MgPb₃SeTe₃ (Amm2, #38) was studied in PET-OMAD-S (machine-learned potential), where its wavenumber of the lowest-lying optical phonon at the Brillouin zone centre (negative if imaginary) equals 23.65 cm-1.

Within DFT-PBEsol, Cs2PbBrI3 (Immm) (+1.6% biaxial strain in the (001) plane) is found to have a calculated energy gap of 1.84 eV.